Simulation summary

BaSrAgAuO$_4$ (space group P$\bar{1}$)
functional: DFT (PBEsol)
remark: doubtful
static dielectric constant: 17.4

Rb$_2$MoCl$_4$Br$_2$ (space group I4/mmm)
functional: BEEF-vdW
near-Fermi-level density of states (DOS, window half-width ≈ 0.2 eV): 0.687 states/eV per atom
spin polarization near the Fermi level: 100 %
largest on-site spin moment: 1.718 μ_B